Computed values

[r2SCAN] Ba3FeN3 (P6_3/m): Ba 5p orbital occupancy per atom = 6.0, VBM-referenced center of mass of the occupied Ba 5p partial DOS = -13.73 eV, Fe 3d orbital occupancy per atom = 6.2, VBM-referenced center of mass of the occupied Fe 3d partial DOS = -3.74 eV, N 2p orbital occupancy per atom = 4.4, VBM-referenced center of mass of the occupied N 2p partial DOS = -3.35 eV
[r2SCAN+rVV10] Cs2KYBr6 (P21/c): E_above_hull = 10 meV/atom, cohesion energy = 3.70 eV per atom, volumetric mass density = 3.74 g/cm³
[r2SCAN] Mg3Rh2PtIn3 (P-62m): unscreened Drude ħω_p = 4.61 eV, lowest principal unscreened plasma frequency = 3.89 eV, lowest plasmon frequency = 12.42 eV, plasmonic quality factor −ε1/ε2 at 633 nm = 0.11, solar absorptance at zero transmittance = 38 %, visible transmittance T_vis at a film thickness of 10 nm = 34 %
[r2SCAN+rVV10] SrLaAgS3 (Pnma): EFG Vzz (La) = 3.63 ×10²¹ V/m², EFG asymmetry (La) = 0.99, unsigned quadrupole coupling constant (QCC) of La = 18.1 MHz, highest La NQR frequency = 3.47 MHz